Simulation summary

1. the gas-phase dissociative ionization e⁻ + Ge(OMe) → Ge⁺ + OCH3 + 2 e⁻: ωB97M-V//ωB97X-D3(BJ) (remark: not checked against measurements) 0 K thermochemical limit for the reaction 11.28 eV
2. niobium arsenide in I41md, free-standing (001) slab, 1.18 nm thick,, 8 atomic layers thick, inequivalent surfaces, Nb termination on top, in-plane current along the less conductive <100> direction at 300 K: r²SCAN (remark: not checked against measurements; magnetic here, unlike the bulk, perhaps spuriously) ballistic conductance per unit width at E − EF = -0.2 eV 4.78 G₀/nm, ballistic conductance per unit width at E − EF = -0.1 eV 4.29 G₀/nm, ballistic conductance per unit width at E − EF = +0.1 eV 3.50 G₀/nm, ballistic conductance per unit width at E − EF = +0.2 eV 3.62 G₀/nm
3. the gas-phase ion-pair formation e⁻ + GaOBr → GaO⁺ + Br⁻ + e⁻: r²SCAN-D4//ωB97X-D3(BJ) (remark: not checked against measurements) 0 K thermochemical limit for the reaction 9.83 eV
4. Ga atom dissolved interstitially in amorphous In2O3, εF = Eg/2, referenced to the VBM: DD-PBE0 on r²SCAN geometries (remark: not checked against measurements; a learned potential made the glass) thermodynamically stable charge state 3 e
5. host O atom near the interface of a-SiO2 on a-InGaZnO4 (model 2), 2.9 Å into the amorphous SiO2 from interface 1, total charge +1, reaction: O-H → H on another O, sought towards the channel's middle: r²SCAN (remark: one path at one site in one model; may include a change elsewhere in the stack; not checked against measurements) reaction energy (negative = exothermic) -2.21 eV
6. NH2/NH-terminated amorphous Si3N4 (4.3 NH2/nm², 4.3 NH/nm²), reaction Mo(CO)6 → Mo(CO)5* + CO at a full inhibitor layer of pivalic acid (bound by tBuCOOH + NH2* → C5H9O2* + NH3; 3.4 per nm²), surface cell area 1.16 nm², p = 10 Pa: transition-state theory on optB88-vdW//r²SCAN+rVV10 (remark: not checked against measurements; from a constrained structure, not a true saddle; its edge-sharing tetrahedra may be unusually reactive; one patch of a glass that a learned potential made; the slab has a lower form; with estimated vibrations) base-10 logarithm of the unimolecular rate constant from the adsorbed state in s⁻¹ at 250 °C -45.7
7. Hf_Ta defect 1.3 Å beneath the Al-terminated (110) surface of Al3Ta: BEEF-vdW on rescaled rev-vdW-DF2 geometries (remark: the same calculation in rev-vdW-DF2 missed its lab check on pure metals) E_sub (Hf replacing Ta, solid Hf and Ta as references) -0.27 eV, energy of segregation from the corresponding site 4.0 Å deep to this site (negative if favorable) -0.14 eV
8. bulk SiGe (F-43m) in which 1.56% of the silicon sites are occupied by carbon (impurity density 3.7×10²⁰ cm⁻³), chemically ordered alloy, periodic neutral impurities, r2SCAN lattice of the undoped host: r²SCAN (remark: not checked against measurements) average linear lattice strain if the cell were allowed to relax -0.256 %, doping-induced linear strain coefficient β (ε = βN) -6.99 Å^3, calculated Eg(strained) − Eg(unstrained) for the dopant-induced lattice strain alone -0.012 eV
9. 2×1 reconstruction of the clean Ge(001) surface, reaction Sb (second layer) + Ge (top layer) → Sb (top layer) + Ge (second layer) (direct exchange between the top two layers; the two bonded atoms swap places directly, with no adatom or vacancy to help), surface supercell of 2.56 nm²: r²SCAN+rVV10 (remark: not checked against measurements; a bare dimer is flat rather than buckled in some state; the reference surface relaxed to a lower form) activation barrier 1.24 eV, energy barrier of the reverse step 1.88 eV, overall energy barrier (largest rise from any state to a later one) 1.24 eV
10. TiP-type HfAs: r²SCAN length of lattice vector a 3.793 angstrom, c lattice constant 12.685 angstrom [experiment: a = 3.765, c = 12.68 Å (TiAs type, 298 K)]
11. monoclinic (P21/c) Hf0.5Zr0.5O2 with S on 6.25% of the anion sites, stress-free, Hf16Zr16O60S4 SQS supercell, one configuration: GGA-PBEsol average clamped static dielectric constant 21.8, lowest principal low-frequency permittivity at constant strain, electronic plus ionic 18.2, intermediate principal component of the static permittivity tensor (clamped) 22.4, maximum principal static dielectric constant, strain-clamped 24.9
12. hydrogenated amorphous SiCN with 39 atomic percent hydrogen (simulated as Si36N22C28H54), reaction Si-H + H2 → Si-H + H2 of one molecule with one Si-H bond, single site chosen for low TS energy, bond length: 1.49 Å, attacked Si coordination: 1 H + 2 N + 1 C, leaving H coordination: 1 Si: PBE0-D3(BJ) on r²SCAN+rVV10 geometries (remark: the same calculation in r2SCAN+rVV10 missed its lab check on reaction energies; the glass is a bond-switching model; an exchange, so it measures only a rearrangement of the glass) overall reaction energy from the separated molecule and glass to the reacted glass and gaseous by-product (negative if exothermic) 0.00 eV